DFT results

Crystal	Space group	Case	Functional	Lattice strain Δd/d$_{0}$ of the (0001) planes [%]
Ba2BiNbO6	R-3	+1% biaxial strain in the (0001) plane	DFT (r2SCAN)	-0.931
SiP	R-3m	(0001) plane strained biaxially by +2%	r²SCAN+D3(BJ)	-0.951
ZrTe$_{2}$	R-3m	(0001) plane strained biaxially by +0.5%	r²SCAN+D3(BJ)	-0.246
Sc$_{2}$GaN$_{3}$	P-3m1	(0001) plane strained biaxially by +1%	DFT (r2SCAN)	-0.440
HfSe2	R-3m	-1.5% biaxial strain in the (0001) plane	HSE06+D3	0.618
SnSi$_{5}$C$_{6}$	P3m1	(0001) plane strained biaxially by -0.8%	DFT (r2SCAN)	0.168
Pt4S3Se5	P3m1	+2% biaxial strain in the (0001) plane	r²SCAN+D3(BJ)	-4.314
Sc$_{2}$PbTiO$_{6}$	R3	(0001) plane strained biaxially by +1.2%	DFT (r2SCAN)	-1.039